1. the reaction Ti(N(CH3)2)2Cl* + Al(CH3)2Cl2* → Ti(N(CH3)2)2(CH3)Cl* + Al(CH3)Cl2* on Al-terminated γ-TiAl(110): optB88-vdW//rev-vdW-DF2 (remark: this method puts whole depositions too far uphill) reaction energy (each species adsorbed separately) -0.10 eV
2. [Ca(OH)(H2O)6]⁺ in aqueous solution, capped trigonal prismatic, singlet: B3LYP-D4/C-PCM with no outer waters O-H bond length of the most positive H 0.969 Å, zero-point energy 398.5 kJ/mol, coordination number of Ca 7